DFT results

Formula & Case & Method & Remark & Result \\
\hline
monoclinic HfO$_{2}$ & ($\mathrm{F_{O}}$–$\mathrm{La_{Hf}}$) defect complex, in its lowest form at each charge & HSE06 hybrid DFT & a charge isn't stable at this strain; not checked against measurements & formation energy at +2% (001) biaxial strain relative to the unstrained crystal, charge state -2, Fermi level at the valence band maximum -450 meV \\
alpha-quartz SiO$_{2}$ & ($\mathrm{C_{O}}$–$\mathrm{K_{i}}$) defect complex, in its lowest form at each charge & HSE06 hybrid DFT & the supercell may bias an open shell's anisotropy; depends on the cell's size; it may have changed its form; not checked against measurements & formation energy at +2% (001) biaxial strain relative to the unstrained crystal, charge state +1, Fermi level at the valence band maximum -267 meV \\